compound; space group; system; functional; CBM depth below vacuum [eV]; measured
MgZnO₂ (magnesium zinc oxide); P3m1; (112̄0) slab, 4.9 Å film; DFT (PBEsol); 3.5; -
Ge₂N₄Si; P2₁/m; (0 1 0) slab, 4.5 Å film; DFT (PBEsol); 5.5; -
rutile GeO₂; P4₂/mnm; (1 0 0) slab, 8.9 Å film; DFT (PBEsol); 6.2; -
Ca₃S₂Se; P6̄m2; (112̄0) slab, 10.0 Å film; r2SCAN meta-GGA; 2.1; -
4H-ZnS; P63mc; (11-20) surface, 9.5 Å film; DFT-LDA; 3.7; ZnS (phase not stated): electron affinity = 3.9 eV (300 K)
PbZrBr6; P312; sheet, 1 layer; r2SCAN+D3(BJ); 4.2; -
Mg2SO; P4/mmm; (110) surface, 19.4 Å film; DFT (PBE); 2.5; -
ZrSnSe4; Imma; (110) surface, 5.4 Å film; DFT (PBE); 4.9; -